Simulation summary

the reaction Mo((CH3)3CN)2(N(CH3)2)2* → Mo(CH3C(CH2)(CH3)N)((CH3)3CN)(N(CH3)2)2* + H* on Mo(321) precovered with 5.4 Al per nm² (periodic surface cell of 1.67 square nanometres) was studied in RPBE//rev-vdW-DF2, where its ETS − E(gas-phase reactant) equals 1.60 eV. Within rev-vdW-DF2, the reaction Ru(cymene)(tmm)* → Ru(cymene)* + tmm* on Ru(0001) precovered with 10.1 H per nm² (1.59 nm² cell, cymene: p-cymene, tmm: trimethylenemethane) (remark: this method missed its lab check on clean surfaces' barriers; the search may have missed a lower arrangement of the layer; the path may rise further; any barrier to entering the layer is left out; only an estimate, as no saddle converged) is found to have an ETS − E(gas-phase reactant) of -1.17 eV.